We ran PBEsol ΔSCF on r²SCAN+rVV10 geometries on an F atom (bonded to Ta, and to Hf of the surface; F-Ta 2.11 Å, F-surface Hf 2.18 Å) of intact adsorbed TaF5 on HfO2 (amorphous, 6.7 surface OH per nm²) (coverage = 0.84/nm2) (remark: its lab check passed, but had no case like this; one small patch, and a learned potential made the glass) and found that its core-level F 1s binding energy (from the vacuum level of the adsorbate-free surface, calibrated to one measured line) is 689.73 eV.

We ran RPBE ΔSCF on r²SCAN+rVV10 geometries on an F atom (bonded to Si, and to Ti of the surface; one of 2 alike) of intact adsorbed SiF2 on bare TiN(100) surface (coverage = 0.86/nm2) (remark: its lab check passed, but had no case like this) and found that its core-level F 1s binding energy (from the Fermi level, calibrated to one measured line) is 686.01 eV.

We ran r²SCAN ΔSCF on r²SCAN+rVV10 geometries on a surface F atom (bonded to Al; level with the adsorbate-free surface's top heavy atom; one of 5 alike) beside intact adsorbed AlCl3 on AlN(0001), with three F for every four top Al atoms (coverage 1.00 per nm²) (remark: its lab check passed, but had no case like this; the slab has an unscreened polarization field; partly dissociated, with a bond stretched by over 18%; the slab's own field lowers the top's lines by roughly 0.55 eV against the substrate's; at best metastable, as a reacted form is lower; a bond of the surface opens) and found that its core-level F 1s binding energy (from the vacuum level of the adsorbate-free surface, calibrated to one measured line) is 690.18 eV.

When an F atom (bonded to Si of the surface; F-surface Si 1.61 Å) of reacted CF4 (split into CF2 (on N) and 2 × F (on Si)) on bare β-Si3N4(0001) (coverage 0.67 per nm²) is calculated with r²SCAN ΔSCF on r²SCAN+rVV10 geometries (remark: its lab check passed, but had no case like this; the surface is metastable, as it has a lower form; other products may be lower), the core-level F 1s binding energy (from the vacuum level of the adsorbate-free surface, calibrated to one measured line) is 691.64 eV.

We ran r²SCAN ΔSCF on r²SCAN+rVV10 geometries on an F atom (bonded to 2 Zn of the surface; one of 3 alike) of reacted NF3 (split into NO (with O from the slab, with no bond to the surface) and 3 × F (on Zn)) on fluorinated wurtzite ZnO(10-10) (F coverage 11.9 nm⁻²) (coverage = 0.75/nm2) (remark: its lab check passed, but had no case like this; the surface is metastable, as it has a lower form; other products may be lower) and found that its core-level F 1s binding energy (from the vacuum level of the adsorbate-free surface, calibrated to one measured line) is 691.41 eV.

We ran HSE06 ΔSCF on r²SCAN+rVV10 geometries on an F atom (bonded to Mo, and to La of the surface) of intact adsorbed MoF6 on pristine (0001) facet of hexagonal-phase La2O3 (coverage = 0.83/nm2) (remark: its lab check passed, but had no case like this; partly dissociated, with a bond stretched by over 18%; at best metastable, as a reacted form is lower; a bond of the surface opens; a little less sure, as it converged slowly) and found that its core-level F 1s binding energy (from the vacuum level of the adsorbate-free surface, calibrated to one measured line) is 689.28 eV.

We ran PBEsol ΔSCF on r²SCAN+rVV10 geometries on an F atom (bonded to Mo, and to In of the surface; one of 2 alike) of intact adsorbed MoF6 on C-type (bixbyite) In2O3(111) without adsorbates (coverage = 0.56/nm2) (remark: its lab check passed, but had no case like this; partly dissociated, with a bond stretched by over 18%; at best metastable, as a reacted form is lower; a bond of the surface opens) and found that its core-level F 1s binding energy (from the vacuum level of the adsorbate-free surface, calibrated to one measured line) is 689.03 eV.

When an F atom (bonded to 3 Co of the surface) of reacted CF2 (split into CF (on Co) and F (on Co)) on clean Co(0001) surface (coverage = 1.19/nm2) is calculated with RPBE ΔSCF on r²SCAN+rVV10 geometries (remark: its lab check passed, but had no case like this; other products may be lower), the core-level F 1s binding energy (from the Fermi level, calibrated to one measured line) is 683.75 eV.